DFT results

## Rh4NiAg5 in P3m1, No. 156
r2SCAN+rVV10 results
density of states within about 0.2 eV of the Fermi level: 0.810 states/eV per atom
spin polarisation near the Fermi level: -17.65 %
largest spin moment on one atom: 0.909 μB

## Au2In3Sb2 in Fmm2, No. 42, at 6 GPa
PBEsol results
density of states within about 0.2 eV of the Fermi level: 0.400 states/eV per atom

## Ni3InSnS2 in R-3m, No. 166
r2SCAN results
density of states within about 0.2 eV of the Fermi level: 0.444 states/eV per atom

## Sc5Al3 in P4/mmm, No. 123
AM05 results
density of states within about 0.2 eV of the Fermi level: 0.821 states/eV per atom